Calculations on the etch step *Ga + *AsH + HF(g) + H2O(g) → *Ga-F + *AsH-H + H2O(g) (HF splitting its H-F bond over Ga and AsH, with H2O as the proton's relay) on GaAs(100) 2×2 reconstruction with one H per surface As dimer (1.28 nm² surface cell) with HSE06-D3(BJ)//r²SCAN+rVV10 (remark: not checked against measurements) yield a pre-reaction coadsorption energy of both molecules, negative when bound of -0.88 eV, a reaction energy from the separated reactants to the separated products of 0.08 eV, a reaction energy from the separated reactants to the adsorbed products, before desorption of -0.15 eV and an E_des of the gaseous product of 0.23 eV. With HSE06-D3(BJ)//r²SCAN+rVV10 with a CCSD(T) cluster correction, we obtain for the etch step (*O)3Si(NH2) + HF(g) + H2O(g) → (*O)2SiF(NH2) + *OH + H2O(g) (HF breaking the Si-O back bond, with H2O as the proton's relay) on α-cristobalite SiO2(101) with 4.9 × 10¹⁴ NH2 cm⁻² (1.63 nm² surface cell) (remark: not checked against measurements; the surface is metastable, as it has a lower form) a ΔE_ads of the co-adsorbed reactant pair (negative if favorable) of -1.15 eV, a reaction energy from separated reactants to separated products of 0.54 eV and a reaction energy from separated reactants to adsorbed products of -0.05 eV.